DFT results

Task: estimate the r2SCAN molecular dynamics result for the recoil ejection of Pd from the surface of clean Pd(111) (Pd PKA (outermost, 9 Pd–Pd bonds to the surface), E_PKA = 5.729 eV at 0° to the outward normal, 0.79 nm² cell, 0 K, 1 trajectory).
Answer: displacement of Pd along the outward surface normal after 16.53 fs 0.53 Å, displacement of Pd along the outward surface normal after 34.39 fs 1.06 Å, displacement of Pd along the outward surface normal after 50.47 fs 1.51 Å, displacement of Pd along the outward surface normal after 72.13 fs 2.04 Å, displacement of Pd along the outward surface normal after 97.93 fs 2.57 Å and displacement of Pd along the outward surface normal after 124.03 fs 3.01 Å